Simulation summary

| Compound | Symmetry | Theory | Remark | net magnetic moment μ [μB per atom] |
|---|---|---|---|---|
| LiNbO3-type lithium osmate | R3c | r2SCAN | - | 0.00 |
| In2VTe4 | P-3m1 | r2SCAN+rVV10 | the magnetic order is undecided | 0.43 |
| InAsS3 | Cmc21 | rev-vdW-DF2 | - | 0.00 |
| PtZnBi | F-43m | r2SCAN | - | 0.00 |
| molybdenum(III) fluoride | R-3c | r2SCAN+rVV10 | - | 0.00 |
| La2Y3Ru2 | C2/c | HSE06 | - | 0.00 |
| RbFe2Se3 | Cmcm | r2SCAN | - | 0.00 |
| silver(I) selenate | Fddd | r2SCAN+rVV10 | - | 0.00 |